Computed values

According to BLYP, the Pt-Pd-Ni compound PtPdNi$_2$ (C2/m, No. 12) (under uniaxial strain of +1% in the [100] direction) has a density of electronic states g(E) within roughly 0.2 eV on either side of the Fermi level of 1.595 states/eV per atom, a mean Fermi velocity ⟨v$_F$⟩ of 2.358 10⁵ m/s, a spin polarisation of the electronic states near the Fermi level of -75.14 %, a largest local spin magnetic moment μ$_{spin}$ of 0.826 Bohr magnetons, a strain-induced change in total energy of 1.018 meV per atom and an applied uniaxial stress (σ > 0 for tension) of 2.073 GPa.
According to MACE-MPA-0 (machine-learned potential), TaRuCoAl (P4mm) has a lowest zone-centre optic mode frequency (negative when imaginary) of 132.3 cm⁻¹.